compound & system & functional & remark & result \\
\hline
1,2,4-triazole adsorbed on hydroxylated monoclinic ZrO2(-111), with 4.5 bridging OH per nm² & undissociated, 0.75 molecules/nm² & ωB97M-V//r²SCAN+rVV10 & not checked against measurements & adsorbate binding energy E_b (more negative = stronger binding) -1.51 eV \\
ethanethiol adsorbed on clean MgO(100) & undissociated, 0.71 molecules/nm² & ωB97M-V//r²SCAN+rVV10 & not checked against measurements & adsorbate binding energy E_b (more negative = stronger binding) -0.48 eV \\
HfCl4 on Cl- and NH-terminated β-Si3N4(0001) (6.0 and 6.0 per nm², respectively) & undissociated, 0.67 molecules/nm² & RPBE-D3//r²SCAN+rVV10 & not checked against measurements & adsorbate binding energy E_b (more negative = stronger binding) -0.32 eV \\
adsorbed SiH4 on the Si-terminated (111) surface of C54-phase TiSi2 at a preadsorbed Si coverage of 8.8 atoms nm⁻² & supercell area of 1.36 nm² & optB88-vdW//rev-vdW-DF2 & the same calculation in rev-vdW-DF2 missed its lab check on clean surfaces & adsorption energy ΔE_ads (exothermic negative) -0.28 eV \\
Si(OEt)4 adsorbed on 4H-SiC(0001), with one H on each top Si atom & coverage 0.64 per nm², intact & ωB97M-V//r²SCAN+rVV10 & not checked against measurements & adsorbate binding energy E_b (more negative = stronger binding) -0.69 eV \\
Zr(NEt2)4 adsorbed on hydroxylated α-Al2O3(0001), with 15.3 bridging OH per nm² & undissociated, 0.73 molecules/nm² & r²SCAN+rVV10 & not checked against measurements & adsorbate binding energy E_b (more negative = stronger binding) -1.21 eV \\
dicobalt hexacarbonyl tert-butylacetylene adsorbed on hydroxylated bixbyite Y2O3(111), with 3.1 bridging OH per nm² & undissociated, 0.52 molecules/nm² & RPBE-D3//r²SCAN+rVV10 & not checked against measurements & adsorbate binding energy E_b (more negative = stronger binding) -1.29 eV \\
O2 on the siloxane-terminated α-quartz SiO2(0001) surface & undissociated, 0.70 molecules/nm² & rev-vdW-DF2//r²SCAN+rVV10 & not checked against measurements & adsorbate binding energy E_b (more negative = stronger binding) -0.10 eV \\